| formula | symmetry | theory | remark | formation energy per atom [eV/atom] |
|---|---|---|---|---|
| Ga3PAsSb | P3m1 | GGA-PBEsol | - | -0.2 |
| ordered In0.5Ga0.5Se0.75Te0.25 | Cm | LDA | doubtful: it includes the strain energy of another functional's geometry | -0.4 |
| ordered Sc0.5In0.5N | P4/nmm | RPA@r2SCAN | - | -1.0 |
| SrMgO4 | C2 | GGA-PBEsol | - | -1.7 |
| Ga2SeS2 | Cm | LDA | - | -0.7 |
| V2Al3Zn3 | C222 | MACE-MPA-0 (machine-learned potential) | - | -0.1 |
| Sc4S3O5 | Cm | GGA-PBEsol | - | -2.5 |
| ZrTa2W3 | P4/mmm | optB86b-vdW | - | 0.0 |
| ordered In0.4Ga0.6P0.8As0.2 | R3m | r²SCAN | - | -0.4 |
| CdB2GeO6 | R-3 | HSE | doubtful: it includes the strain energy of another functional's geometry | -2.1 |
| Ti3MoSi2Ge2 | Pmm2 | LDA | - | -0.5 |
| MgLaY | Cmcm | r2SCAN-L | doubtful: it includes the strain energy of another functional's geometry | -0.1 |